First-principles data

acac overlayer on the (211) face of iridium, 1.82 nm² cell, acac: acetylacetonate | rev-vdW-DF2 | work function (2.2 per nm²) 3.94 eV | mean Bader charge per adsorbate (2.2 per nm²) -0.58 e | work function (2.7 per nm²) 3.81 eV | mean Bader charge per adsorbate (2.7 per nm²) -0.53 e | work function (4.4 per nm²) 3.78 eV | mean Bader charge per adsorbate (4.4 per nm²) -0.45 e
AlN(10-10), with one NH2 on each top Al and one H on each top N, band of the antisymmetric N-H stretch of NH2 bonded to Al and Hf (one mode per cell) at the reacting site after the step N-H* + HfCl4 → N-HfCl3* + HCl, 0.9 nm² cell | HSE06-D3(BJ) (remark: not checked against measurements; the product may have lower forms) | infrared intensity (per cell, field normal to the surface) 0.2 km/mol
a-SiO2 (4.1 OH/nm²), reaction O-H* + Mo(cht)(CO)3 → O-Mo(CO)3(cht·H)* (Mo(cht)(CO)3 = tricarbonyl(cycloheptatriene)molybdenum) at a full inhibitor layer of trimethoxy(propyl)silane (bound by Si(nPr)(OMe)3 + H* → SiC5H13O2* + CH4O; 2.8 per nm²), less one molecule per cell,, 1.45 nm² slab cell, gas phase at 10 Pa | transition-state theory on HSE06-D3(BJ)//r²SCAN+rVV10 (remark: not checked against measurements; an unconfirmed saddle; one patch of a glass that a learned potential made; the product can fall back, so it assumes a further step that takes 1 s; the slab has a lower form; with estimated vibrations) | log10 of the net rate per site in s⁻¹, ignoring competing reactions (150 °C) -11.7 | log10 of the net rate per site in s⁻¹, ignoring competing reactions (250 °C) -12.2 | log10 of the net rate per site in s⁻¹, ignoring competing reactions (350 °C) -12.5
CH2F2/H/Si0.5Ge0.5(100)-(2×1) with 1 ML H, i.e. one H per surface dimer atom, intact molecule, surface coverage 0.82 nm^-2 | ωB97M-V//r²SCAN+rVV10 (remark: not checked against measurements; one random arrangement of the alloy) | adsorption energy (negative if bound) -0.25 eV